DFT results

Compound  Space group  System  Functional  Remark  Highest optical phonon frequency at Γ [cm-1]
AlBNSb  Pmm2, no. 25  -  PET-MAD-S 1.6 (machine-learned potential)  without LO-TO splitting  849
HgTlGaSnBr4  Cm, no. 8  -  DFT (PBEsol)  without LO-TO splitting  132
VWRhPt  Pmmm, no. 47  +3% shear strain between [100] and [001]  DFT (r2SCAN)  without LO-TO splitting  244
Mg6Hf2ZrIn3  C2/m, no. 12  at 4 GPa  DFT (PBEsol)  without LO-TO splitting  312
NaMgSb  P4/nmm  -  DFT (PBEsol)  without LO-TO splitting  280
Ru2Co2Ni  P2/m, no. 10  -1% biaxial strain in the (001) plane  DFT (r2SCAN)  without LO-TO splitting  281
Al4PAs2Sb  R3m  at 6 GPa  DFT (r2SCAN)  without LO-TO splitting  465
dipotassium disulfide  Immm, no. 71  -  DFT (PBEsol)  doubtful: it relaxed to a cell whose proportions differ from the given one's by over 8%; without LO-TO splitting  482